Simulation summary

Calculations on the trigonal trimagnesium dibismuthide (0001) surface (terminated by a half layer of Mg over Bi, from the bulk band edges) with r2SCAN+rVV10 yield an ionization energy of 3.8 eV.
Calculations on the KSbS2 (010) surface (C2/c) (terminated by K over Sb, from the bulk band edges) with HSE06 yield an ionization energy of 4.4 eV.
Calculations on the Ag3Ga2AlSe6 (103) surface (I-4) (terminated by 3 Se over 3 Ga, from the bulk band edges) with HSE06 yield an ionization energy of 6.2 eV.
Calculations on the (01-18) surface of InAlAs2 (R3m) (ending in InAlAs over As, from the bulk band edges) with r2SCAN+rVV10 yield an ionization energy of 5.1 eV.
Calculations on the (110) surface of Ga4Sb3As (I-42m) (ending in Ga over 2 Sb, from the bulk band edges) with r2SCAN+rVV10 yield an ionization energy of 4.8 eV.
With HSE06, we obtain for the HfTi2Pt4Sb4 (001) surface (I-42m) (terminated by a half layer of Pt over Sb, from the bulk band edges) an ionization energy of 4.8 eV.
With r2SCAN, we obtain for the ScInF6 (01-12) surface (R-3) (terminated by a half layer of F over 2 F and ScIn, from the bulk band edges) an ionization energy of 11.1 eV.
Calculations on the Ag3SbSe2S2 (100) surface (C2) (terminated by Ag over Se, from the bulk band edges) with HSE06 yield an ionization energy of 5.8 eV.
With HSE06, we obtain for the (001) surface plane of LiTiO(PO4) (lithium titanium oxyphosphate) (Pnma) (terminated by a half layer of O over Ti, O, P, O, Li2O2, O, P, O, Ti and 4 O, from the bulk band edges) an ionization energy of 7.7 eV.
Calculations on the HgBeS2 (100) surface (Pna2_1) (terminated by S over Hg, from the bulk band edges) with HSE06 yield an ionization energy of 6.5 eV.
With HSE06, we obtain for the (011) surface of LaMnTeO6 (C2/c) (ending in 2 O over 2 O and MnTe, from the bulk band edges) an ionization energy of 6.8 eV.
Calculations on the (001) surface of MgCdSn2P4 (I-4) (ending in half a plane of P over CdSn, from the bulk band edges) with HSE06 yield an ionization energy of 5.8 eV.
Calculations on the Sr2RhSbO6 (010) surface (P2_1/c) (terminated by 2 O over Sr, from the bulk band edges) with r2SCAN yield an ionization energy of 5.1 eV.
Calculations on the AgAl5S8 (100) surface (F-43m) (terminated by a half layer of Ag over 2 S, from the bulk band edges) with r2SCAN yield an ionization energy of 5.5 eV.
Calculations on the (110) surface of MgHg2CdSe4 (I-42m) (ending in Hg2Se2 over MgCdSe2, from the bulk band edges) with HSE06 yield an ionization energy of 6.3 eV.
With r2SCAN, we obtain for the M'-thulium orthotantalate (001) surface (terminated by a half layer of O over a half layer of O and O, from the bulk band edges) (remark: 4f levels left out) an ionization energy of 8.1 eV.